Computed values

## solid Os(C5Me5)H5, crystal of discrete molecules, P21212, 4 f.u. per primitive cell
rev-vdW-DF2 results
remark: this method missed its lab check on differences between like compounds
ZPE correction to the sublimation energy: -3.5 kJ mol⁻¹

## sublimation of 1/2 mol of solid Pt2(CO)2Cl4 to give 1 mol of gaseous PtCCl2O, molecular crystal, space group P42/m, Z = 2 in the primitive cell
rev-vdW-DF2 results
remark: this method missed its lab check on differences between like compounds
ZPE correction to the sublimation energy: -4.2 kJ mol⁻¹